Calculated properties

When PbBi2S4 (galenabismuthite, Pnma) is measured, the density is 7.04 g/cm³ (298 K, specific gravity).
Q: What does r²SCAN give for PbBi2S4 in R-3m, no. 166?
A: The density is 6.61 g/cm³, the energy above competing phases is 21 meV/atom and the cohesive energy is 3.20 eV/atom.

Task: estimate the r²SCAN+rVV10 result for Tl2InGaTe4 in P4/nbm, no. 125.
Answer: density 7.20 g/cm³, energy above competing phases 6 meV/atom and cohesive energy 3.00 eV/atom

Q: What does r²SCAN give for TiTaW2C4 in R-3m, no. 166?
A: The density is 12.78 g/cm³, the cohesive energy is 7.73 eV/atom and the states at Fermi level is 0.332 per eV per atom.

Q: What does r²SCAN+U give for MnTiGeO5 in P-1?
A: The density is 4.38 g/cm³ and the energy above competing phases is 29 meV/atom.

Q: What does r²SCAN give for LiNiRhSb in P4/nmm, no. 129?
A: The density is 8.74 g/cm³, the energy above competing phases is 49 meV/atom, the cohesive energy is 3.96 eV/atom and the states at Fermi level is 0.47 per eV per atom.

Task: estimate the r²SCAN+rVV10 result for TlGa2I3 in P21/m.
Answer: density 5.86 g/cm³, energy above competing phases 100 meV/atom and cohesive energy 2.55 eV/atom

Q: What does r²SCAN+D4 give for PtAl2V2Te7 in R3m, no. 160?
A: The density is 6.16 g/cm³.

Q: What does r²SCAN+D4 give for SbBrF2 in P2_1/c, no. 14?
A: The density is 4.09 g/cm³ and the energy above competing phases is 49 meV/atom.

Q: What does r²SCAN+U give for Mo2Si2O7 in C2/m, no. 12?
A: The density is 4.61 g/cm³ and the energy above competing phases is 24 meV/atom.

Task: estimate the HSE result for NaLiZn4In2Te8 in P-42m, no. 111.
Answer: density 4.99 g/cm³ and energy above competing phases 29 meV/atom

Task: estimate the r²SCAN result for Mn3Pt in P6_3/mmc, no. 194.
Answer: density 10.27 g/cm³, energy above competing phases 24 meV/atom, cohesive energy 4.30 eV/atom and states at Fermi level 0.48 per eV per atom

Task: estimate the r²SCAN result for NaYPt2 in Fm-3m, no. 225.
Answer: density 10.79 g/cm³, cohesive energy 4.92 eV/atom and states at Fermi level 0.267 per eV per atom

Q: What does r²SCAN give for LuHfCN in P4/mmm, no. 123?
A: The density is 12.29 g/cm³, the energy above competing phases is 67 meV/atom, the cohesive energy is 7.28 eV/atom and the states at Fermi level is 0.06 per eV per atom.

Task: estimate the r²SCAN result for MnTcN in P6_3mc, no. 186.
Answer: density 8.41 g/cm³, energy above competing phases 121 meV/atom and cohesive energy 5.05 eV/atom

Task: estimate the rev-vdW-DF2 result for Na2N in Fmmm, no. 69.
Answer: density 1.35 g/cm³ and states at Fermi level 0.534 per eV per atom

Q: What does r²SCAN give for GaO (gallium(II) oxide) in Imm2, no. 44?
A: The density is 4.65 g/cm³, the energy above competing phases is 37 meV/atom and the cohesive energy is 4.57 eV/atom.

Task: estimate the r²SCAN result for Rb3Au3Zn4 in P2_1/m, no. 11.
Answer: density 6.15 g/cm³, energy above competing phases 15 meV/atom, cohesive energy 2.07 eV/atom and states at Fermi level 0.27 per eV per atom

Q: What does r²SCAN give for SrNd3Ti4O12 in Pm, no. 6?
A: The density is 6.22 g/cm³, the energy above competing phases is -2 meV/atom and the states at Fermi level is 0.23 per eV per atom.

Task: estimate the r²SCAN result for Ag4AsTe4I in I-4 (no spin).
Answer: density 5.99 g/cm³ and cohesive energy 2.54 eV/atom

Q: What does r²SCAN give for Sc2Mg7N in P-3m1, no. 164?
A: The density is 2.19 g/cm³, the energy above competing phases is 22 meV/atom, the cohesive energy is 2.91 eV/atom and the states at Fermi level is 0.51 per eV per atom.

Q: What does r²SCAN give for BiHf4S3 in P-6m2?
A: The density is 11.24 g/cm³, the cohesive energy is 5.79 eV/atom and the states at Fermi level is 0.245 per eV per atom.

Q: What does r²SCAN give for VRe4N3 in P63/mmc?
A: The density is 16.14 g/cm³, the cohesive energy is 6.54 eV/atom and the states at Fermi level is 0.28 per eV per atom.

Task: estimate the r²SCAN result for PbTi2GeW2O12 in Pc, no. 7.
Answer: density 7.11 g/cm³ and cohesive energy 6.11 eV/atom

Task: estimate the GGA-PBEsol result for SmNi2Si2 in I4/mmm, no. 139.
Answer: density 7.19 g/cm³, energy above competing phases -52 meV/atom and states at Fermi level 0.65 per eV per atom